First-principles data

We ran PBEsol on Ti2CuAl (space group Pmmm, orthorhombic) and found that its volume is 15 Å³/atom.
When Rb2GeClBr5 (space group I4mm, tetragonal) (+1.6% biaxial strain in the (001) plane) is calculated with r2SCAN, the volume is 32 Å³/atom.
When Ca2Pd3Ga (space group R-3m, rhombohedral) is calculated with BEEF-vdW, the volume is 20 Å³/atom.
We ran PBEsol+DMFT on Fe2AuNi4 (space group Imm2) and found that its largest lasting moment of a d shell in the paramagnet is 2.397 μB and its largest instantaneous moment of a d shell is 2.669 μB.
We ran HSE06 on β-Ge3N4 (+2.4% shear strain between [1-100] and [11-20]) and found that its electron effective mass is 0.27 m_e.
We ran LDA on Al3B3Sb4As2 (space group P3m1, trigonal) and found that its density of states within about 0.4 eV of the Fermi level is 0.122 states/eV per atom.
When Sn2Pb2GeSTe4 (space group Imm2, orthorhombic) (+1% biaxial strain in the (001) plane, other dimensions held) is calculated with PBEsol, the hole mass (harmonic mean over directions) is 0.096 m_e, the energy relative to the unstrained cell is 2.220 meV/atom and the mean in-plane stress, positive in tension is 1.267 GPa.
We ran HSE06 on Co3Ni2Si5 (space group P4/mmm, tetragonal) and found that its magnetic moment is 0.3 μB/atom.